α-quartz silicon(IV) oxide, aluminum–boron defect pair (Al(Si)–B(Si)), most favourable atomic arrangement for each defect charge; r2SCAN (remark: the supercell may bias an open shell's anisotropy; not checked against measurements); algebraically smallest eigenvalue of P_ij, the elastic dipole tensor, in the -1 charge state with E_F at the valence-band edge (positive if the crystal expands): -4.5 eV; intermediate principal component of the defect elastic dipole in charge state -1, Fermi energy at the valence-band maximum, positive for a defect that expands the host: -0.9 eV; maximum eigenvalue of the elastic dipole tensor P_ij for q = -1 and E_F = E_VBM (positive = expansive): 3.5 eV
m-hafnium(IV) oxide, lutetium–copper defect pair (Lu(Hf)–Cu(i)), charge -1, spin 1/2, about C1 symmetry, nucleus: Hf with 7 O at 2.07 to 2.28 Å and 1 Cu at 2.69 Å, 2.69 Å from the atom with the most spin; HSE06 (remark: hardly checked against measurements for such a metal; this charge is never the stable one; the orbital term is left out, and may be large; the isotropic part lacks core polarization); isotropic hyperfine coupling constant of ¹⁷⁷Hf: -2.89 MHz; ¹⁷⁷Hf dipolar HFC A_dip (A∥ = A_iso + 2A_dip): 3.52 MHz